Computed values

Formula & Space group & Case & Method & Remark & Calculated band gap E$_{g}$ [eV] \\
\hline
PbZn$_{3}$SeTe$_{3}$ & Pmm2 & in the unit cell of PbCd$_{3}$SeTe$_{3}$ & EV93 & - & 1.19 \\
YAgTeSe & Cmm2 & - & DFT (r2SCAN) & - & 0.99 \\
O3-LiMoO$_{2}$ & - & 6 GPa & DFT (LDA) & - & 0.00 \\
ZnTl$_{2}$Cl$_{2}$ & I4/mmm & - & OFR2 & - & 2.08 \\
ZnSiN$_{2}$ (zinc silicon nitride) & I$\bar{4}$2d & biaxial ε$_{∥}$ = -0.5%, (001) plane & AK13 & - & 4.01 \\
Pd$_{4}$Ni & I4/mmm & -1% uniaxial deformation along [110] & PBEsol+DMFT & - & 0.00 \\
ordered HgSe$_{0.5}$Te$_{0.5}$ & P3m1 & in the unit cell of Cd$_{2}$SeTe & HISS+SOC & doubtful: the k-points may have missed a band edge, or a crossing of bands & 0.34 \\
Cd$_{3}$SSe$_{2}$ & P3m1 & - & hybrid DFT (HSE06) & - & 1.57 \\
ordered Cd$_{0.75}$Zn$_{0.25}$S$_{0.75}$Te$_{0.25}$ & P3m1 & (0001) biaxial strain, ε$_{∥}$ = +3%, ε$_{⊥}$ = 0 & hybrid DFT (HSE06) & - & 0.67 \\
BeZn$_{4}$SSe$_{4}$ & R3m & - & GW (G0W0 from PBE) & - & 2.79 \\
ordered Mg$_{0.75}$Zn$_{0.25}$O & P3m1 & - & WC & - & 2.09 \\
AgTaO3 & R-3 & - & hybrid DFT (HSE06) & - & 3.94 \\